{"compound": "dangling bond on twofold Si-coordinated N with H added near the Si₃N₄/Si(001) interface", "system": "distance from interface 2 into the amorphous Si₃N₄: 0.1 Å", "method": "DFT (r2SCAN)", "remark": "one site in one model; this method missed its lab check", "equilibrium N-H bond length, charge state 0 [angstrom]": 1.027, "harmonic N-H stretching-mode wavenumber (q = 0) [cm^-1]": 3256, "anharmonic N-H stretch wavenumber, charge state 0 [cm^-1]": 3021, "harmonic ν(N-D) at q = 0 [cm^-1]": 2379, "anharmonic N-D stretch wavenumber at charge state 0 [cm^-1]": 2255}